{"formula": "Zn4CoIr7", "sg": "C2", "xc": "MACE-MPA-0 (machine-learned potential)", "lowest ω_opt(Γ) (< 0 if imaginary) [cm-1]": 63.85}
{"formula": "CoAg2", "sg": "I4/mmm", "xc": "DFT-PBEsol", "lowest ω_opt(Γ) (< 0 if imaginary) [cm-1]": 99.67}
{"formula": "Ag4Pt4Bi", "sg": "I4/mmm", "xc": "DFT-PBEsol", "lowest ω_opt(Γ) (< 0 if imaginary) [cm-1]": 71.45}
{"formula": "WAg12", "sg": "Im-3", "xc": "SevenNet-l3i5 (machine-learned potential)", "lowest ω_opt(Γ) (< 0 if imaginary) [cm-1]": 27.18}